[B3LYP-D4/C-PCM with 12 explicit outer waters] [Ta(C6H4O2)2(OH)2]⁻ anion in water, octahedral, singlet, ligand bound by 4 phenolic O; ligand, in any protonation state: catecholate: average bond distance between Ta and the ligand's phenolic O = 2.052 angstrom, Ta–O(H) bond length (avg.) = 1.929 angstrom, number of hydrogen bonds donated to outer-sphere water molecules = 2, H-bond count with outer waters (solute as acceptor) = 7